## Cd₆SSe₃Te₂ [No. 156]
LDA results
ΔEf: -0.47 eV atom⁻¹

## SnSiO₄ [No. 12], (100)-plane biaxial strain: -2%
PBEsol results
a: 12.15 Å
lattice parameter b: 5.689 Å
lattice constant c: 7.969 Å
D_calc: 3.124 g/cm3
nearest-neighbor distance averaged over all atoms: 1.694 Å
minimum first-shell coordination distance d_min of Sn: 1.914 Å

## ScNi2Si2 [I4/mmm]
WC results
computed band gap: 0.00 eV

## GaAl₅Sb₆ [No. 6], [010]–[100] shear strain: +2.25%
PBEsol results
E_strain: 1.457 meV per atom
τ: 0.709 GPa

## CaCdBr₄ [No. 10]
PBE+D3(BJ) results
lowest ω_opt(Γ) (< 0 if imaginary): 48.20 1/cm
ε∞ (isotropic average): 3.692
static refractive index n(0) averaged over directions: 1.921

## Hf₂ZrS₂Se₄, atomically thin sheet, isotropic in-plane strain of +2%
HSE06@PBE results
computed minimum vertical band gap: 1.889 eV

## LiCuClBr [No. 160]
PBEsol results
computed band gap: 1.27 eV

## NaAgN₂O₄ [No. 8]
HSE06@PBE results
computed band gap: 3.62 eV

## silver tantalate [No. 167], under uniaxial strain of +4.5% in the [1-100] direction, other dimensions fixed
PBEsol results
E_strain: 20.80 meV per atom
tension-positive uniaxial stress: 12.18 GPa

## MoO3, sheet, +2.25% biaxial strain in its plane
GLLB-SC results
CBM effective mass: 0.91 m_0

## CdHgSTe [No. 156], (0001)-plane biaxial strain: +1%
PW91 results
E_strain: 1.540 meV per atom
mean in-plane stress (negative in compression): 0.722 GPa

## In₂PSb [No. 160], pressure: 6 GPa
MACE-MPA-0 (machine-learned potential) results
volume: 28.2 Å3/atom